Calculated properties

Calculations on magnesium at the scandium position in Sc$_2$Pd$_4$ZnIn in R-3m (1 in 8) with r²SCAN yield a mean density of states in a window of roughly ±0.4 eV centred on E$_F$ of 0.492 states/eV per atom. With HSE, we obtain for manganese at the magnesium position (14-fold site) in Mg$_4$Au$_5$Cu in P4/mmm (25% Mn) a mean density of states in a window of roughly ±0.4 eV centred on E$_F$ of 0.252 states/eV per atom, a spin polarization near E$_F$ of -5.84 %, a total spin magnetic moment of the cell of 4.667 Bohr magnetons and a largest on-site spin moment of 4.503 Bohr magnetons. Calculations on antimony at the tin position (site 2 of 2) in HfNbSn$_2$S$_8$ in P3m1 (1 in 6) with r2SCAN+D3(BJ) yield a mean density of states in a window of roughly ±0.4 eV centred on E$_F$ of 0.247 states/eV per atom. With TASK, we obtain for Hf$_2$WSi$_3$C$_6$ in P3m1 a mean density of states in a window of roughly ±0.4 eV centred on E$_F$ of 0.162 states/eV per atom. With GGA-PBEsol, we obtain for Pb substituting for Sn in TiNbZnSn in Pmmm (1 in 8) a mean density of states in a window of roughly ±0.4 eV centred on E$_F$ of 0.526 states/eV per atom. Calculations on SrMg$_5$In$_2$ in Immm with r²SCAN yield a mean density of states in a window of roughly ±0.4 eV centred on E$_F$ of 0.356 states/eV per atom. Calculations on Li substituting for Au in Mn2AuC in R-3m (25% Li) with GGA-PBEsol yield a mean density of states in a window of roughly ±0.4 eV centred on E$_F$ of 0.738 states/eV per atom, a spin polarization near E$_F$ of -4.15 %, a total spin magnetic moment of the cell of 17.86 Bohr magnetons and a largest on-site spin moment of 2.294 Bohr magnetons. With GGA-PBEsol, we obtain for a neutral palladium-on-yttrium antisite defect (site 1 of 2) in Y$_3$Pd$_{12}$In in P4/mmm (32-atom cell) a mean density of states in a window of roughly ±0.4 eV centred on E$_F$ of 0.733 states/eV per atom. Calculations on Nb$_3$Se$_4$ in P6$_3$/m with GFN1-xTB (tight binding) yield a mean density of states in a window of roughly ±0.4 eV centred on E$_F$ of 0.986 states/eV per atom. Calculations on tantalum at the ytterbium position in YbAu$_2$ in I4/mmm (1 in 9) with GGA-PBEsol yield a mean density of states in a window of roughly ±0.4 eV centred on E$_F$ of 4.788 states/eV per atom. With HISS, we obtain for the neutral nickel vacancy in FeNiAu$_2$ in P4mm (32-atom cell) a mean density of states in a window of roughly ±0.4 eV centred on E$_F$ of 0.241 states/eV per atom, a spin polarization near E$_F$ of -9.93 %, a total spin magnetic moment of the cell of 32.29 Bohr magnetons and a largest on-site spin moment of 3.398 Bohr magnetons. Calculations on lithium at the silicon position in Nb$_3$Si$_2$ in P4/mbm (6.25% Li) with r2SCAN+SOC yield a mean density of states in a window of roughly ±0.4 eV centred on E$_F$ of 0.493 states/eV per atom. With LDA, we obtain for aluminum at the palladium position (4-fold site) in Fe2P-type Pd$_2$Ge (16.7% Al) a mean density of states in a window of roughly ±0.4 eV centred on E$_F$ of 0.404 states/eV per atom. With AM05, we obtain for Cl substituting for P in SrPdP in I41md (1 in 10) a mean density of states in a window of roughly ±0.4 eV centred on E$_F$ of 0.425 states/eV per atom. Calculations on K substituting for Ba in Ba2Pt8As in Cm (1 in 6) with HSEsol yield a mean density of states in a window of roughly ±0.4 eV centred on E$_F$ of 0.376 states/eV per atom. With HSE, we obtain for La3RhAg2In3 in P31m a mean density of states in a window of roughly ±0.4 eV centred on E$_F$ of 0.737 states/eV per atom. With HISS, we obtain for the neutral vanadium vacancy (site 1 of 4) in ZrTa$_3$V$_8$ in P3m1 (36-atom cell) a mean density of states in a window of roughly ±0.4 eV centred on E$_F$ of 0.902 states/eV per atom. Calculations on a neutral Cd vacancy in Li2CdGe in Fm-3m (32-atom cell) with AM05 yield a mean density of states in a window of roughly ±0.4 eV centred on E$_F$ of 0.319 states/eV per atom. With MVS, we obtain for a neutral silver-on-titanium antisite defect in TiRuAgAl in I-4m2 (36-atom cell) a mean density of states in a window of roughly ±0.4 eV centred on E$_F$ of 0.477 states/eV per atom. With HSE, we obtain for antimony at the iridium position in Ti$_3$IrO in I4/mcm (1 in 8) a mean density of states in a window of roughly ±0.4 eV centred on E$_F$ of 0.457 states/eV per atom. Calculations on gallium at the silicon position (5-fold site) in La$_2$Pt$_4$SnSi$_3$ in C222 (1 in 9) with HSE yield a mean density of states in a window of roughly ±0.4 eV centred on E$_F$ of 0.354 states/eV per atom. Calculations on cadmium at the palladium position (site 1 of 5) in Pd$_{12}$CuIn$_3$ in P4/mmm (1 in 24) with GGA-PBEsol yield a mean density of states in a window of roughly ±0.4 eV centred on E$_F$ of 0.736 states/eV per atom. Calculations on Ba4FeCuO4F4 in Cmmm with r²SCAN yield a mean density of states in a window of roughly ±0.4 eV centred on E$_F$ of 0.067 states/eV per atom, a largest on-site spin moment of 3.112 Bohr magnetons and a mixing energy relative to Ba$_2$CuO$_2$F$_2$ and Ba$_2$FeO$_2$F$_2$ in the I4/mmm structure of -40.10 meV atom⁻¹. With r2SCAN+rVV10, we obtain for a neutral Ga vacancy in RhCoZnGa in F-43m (32-atom cell) (remark: doubtful) a mean density of states in a window of roughly ±0.4 eV centred on E$_F$ of 0.702 states/eV per atom. With HISS, we obtain for Ru$_2$CoNi$_3$Al$_6$ in P3m1 a mean density of states in a window of roughly ±0.4 eV centred on E$_F$ of 0.339 states/eV per atom. With SOGGA11, we obtain for germanium at the gallium position (next to 5 Ga, 1 Sn and 6 Ti) in Ti$_4$Ga$_5$Sn in P4/m (1 in 15) a mean density of states in a window of roughly ±0.4 eV centred on E$_F$ of 0.549 states/eV per atom. With r²SCAN, we obtain for the neutral manganese vacancy (4-fold site) in FeMn$_2$S$_4$ in Cm (28-atom cell) a mean density of states in a window of roughly ±0.4 eV centred on E$_F$ of 0.390 states/eV per atom, a spin polarization near E$_F$ of 59.67 %, a total spin magnetic moment of the cell of 2.557 Bohr magnetons and a largest on-site spin moment of 4.011 Bohr magnetons. With GGA-PBEsol, we obtain for Pb$_2$HgSnSe$_4$ in P2/m a mean density of states in a window of roughly ±0.4 eV centred on E$_F$ of 0.210 states/eV per atom. Calculations on Fe substituting for Hf in 1T-HfTe2 in P-3m1 (1 in 9) with r2SCAN+rVV10 yield a mean density of states in a window of roughly ±0.4 eV centred on E$_F$ of 0.263 states/eV per atom, a spin polarization near E$_F$ of 9.27 %, a total spin magnetic moment of the cell of 4.84 Bohr magnetons and a largest on-site spin moment of 3.676 Bohr magnetons. With LDA, we obtain for 1T-NbTe2 in P-3m1 a mean density of states in a window of roughly ±0.4 eV centred on E$_F$ of 0.622 states/eV per atom. Calculations on CaAu$_7$ in Fm-3m with rVV10 yield a mean density of states in a window of roughly ±0.4 eV centred on E$_F$ of 0.339 states/eV per atom. Calculations on aluminum at the tin position (site 1 of 4) in Ba$_2$Ga$_3$Sn$_5$ in C222 (1 in 15) with optB88-vdW yield a mean density of states in a window of roughly ±0.4 eV centred on E$_F$ of 0.441 states/eV per atom.